Calculated properties

According to PBE+U, Gd3WO6Br3 (#176) has a formation energy per atom of -2.91 eV per atom.
At the PET-OMAD-S (machine-learned potential) level, Hf6CN5 (#12) shows a formation energy per atom of -1.82 eV per atom.
According to PBE+D3(BJ), PbZn2I6 (R3m) has a formation energy per atom of -0.79 eV per atom.
According to r²SCAN, Ba2SrHf3O9 (Cmmm) (remark: doubtful: it includes the strain energy of another functional's geometry) has a formation energy per atom of -3.74 eV per atom.